Calculated properties

According to DFT (r2SCAN), CaIr5 (P6/mmm) has an E_f of -0.06 eV per atom.

According to r²SCAN+rVV10, Hf₂PNSe (Pnma) has an E_f of -1.46 eV per atom.

At the DFT (r2SCAN) level, BaGd₂PdO₅ (P4/mbm) shows an E_f of -2.90 eV per atom.

At the DFT (r2SCAN) level, NaCaY₂Mn₂Zr₂O₁₂ (Cc) shows an E_f of -3.12 eV per atom.